First-principles data

K2Rb2SeSO6 in P3m1 by r2SCAN meta-GGA (remark: doubtful: the cell and its end members may not have kept one structure) → alloy formation enthalpy from the P3m1 parent compounds K4SeSO6 and Rb4SeSO6 -3.664 meV/atom